Calculated properties

Compound  Symmetry  Theory  Result
CdGaMoO4  R3m, rhombohedral  r²SCAN+U  ρ 6.50 g/cm³
Ag5Au3Si2  P4/mmm, tetragonal  r2SCAN  ρ 11.36 g/cm³; signed distance to the hull of all other phases (positive above) 171 meV per atom; cohesive energy (E_coh) 3.28 eV atom⁻¹; D(E_F) 0.35 per eV per atom